According to PBEsol, a (0 1 0) slab of ordered AgCl0.5Br0.5 [Fmm2] (5.9 Å slab) has an ionization potential of 5.90 eV.
At the r2SCAN+rVV10 level, a nanosheet of cobalt(III) chloride [P-31m] (3-layer-thick film) shows an ionization potential of 7.11 eV.
At the HSE06 level, a (1 0 0) slab of AgPS [Pnma] (17.7 Å slab) shows an ionization potential of 4.97 eV.
At the HSE06 level, a (1 0 0) slab of CsO2Cl [Cmcm] (16.2 Å slab) shows an ionization potential of 5.82 eV.
At the PBEsol level, the (100) surface of CdZnS2 [Pna21] (10.2 Å film) shows an ionization potential of 5.95 eV.
At the PBEsol level, a (0 1 0) slab of Ba2ThAg2Se5 [C2/m] (4.3 Å slab) shows an ionization potential of 4.80 eV.
According to r²SCAN, a (1 0 0) slab of ordered In0.6Ga0.4P [I-4m2] (8.0 Å slab) has an ionization potential of 5.41 eV.
According to r2SCAN+D3(BJ)-ATM, a nanosheet of WMo3Se4Te4 [Cm] (3-layer-thick film) (remark: doubtful) has an ionization potential of 5.66 eV.
According to HSE06, a (11-20) slab of trigonal potassium hexahydridosilicate (10.6 Å slab) has an ionization potential of 4.39 eV.
At the SCAN+rVV10 level, a sheet of PbBi2Po4 [R-3m] (1 layer) shows an ionization potential of 4.97 eV.
At the LDA level, a (1 0 0) slab of ordered Cd0.6Zn0.4S [C2] (4.5 Å slab) shows an ionization potential of 6.22 eV.
At the HSE06 level, the (110) surface of Sr2CaBN3 [P4/mmm] (13.0 Å film) shows an ionization potential of 2.92 eV.
At the r²SCAN level, the (010) surface of Al4GaP3As2 [Cm] (3.9 Å film) shows an ionization potential of 6.07 eV.
According to LDA, a (1 1 0) slab of Ag2SnTiS4 [Pmn21] (10.5 Å slab) has an ionization potential of 5.70 eV.
At the HSE06 level, a (11-20) slab of MgBe2P2 [P-3m1] (9.1 Å slab) shows an ionization potential of 5.20 eV.
At the BLYP+D3(BJ) level, a sulfur substitutional on selenium (site 1 of 3) in a sheet of gallium selenide (1/18 substitution) shows an ionization potential of 5.33 eV.
At the r²SCAN level, a (0 0 1) slab of scheelite-type europium orthovanadate (11.3 Å slab) shows an ionization potential of 7.28 eV.
According to MS-PBEl, a (1 1 0) slab of ordered Ge0.4Si0.6 [C2/c] (d_slab = 14.0 Å, hydrogen termination) has an ionization potential of 4.74 eV.
At the HSE06 level, a (1 0 0) slab of ordered CdS0.8Se0.2 [I-4] (9.3 Å slab) shows an ionization potential of 6.36 eV.
According to HSE06, a (0 1 0) slab of ordered AlAs0.5Sb0.5 [Pmc21] (21.7 Å slab) has an ionization potential of 5.21 eV.
At the r2SCAN+D3(BJ) level, a (0 1 0) slab of Cd3ZnS3Se [Cm] (4.1 Å slab) shows an ionization potential of 6.36 eV.
At the MVS level, a (10-10) slab of InGa3Al2N6 [P31m] (4.8 Å slab) shows an ionization potential of 5.99 eV.
According to optB86b-vdW, a (1 1 0) slab of GaAl2P3 [Cmc21] (7.6 Å slab) has an ionization potential of 5.86 eV.
According to PBEsol, a (1 0 0) slab of RbNbAsO5Cl [P4/nmm] (10.0 Å slab) has an ionization potential of 7.25 eV.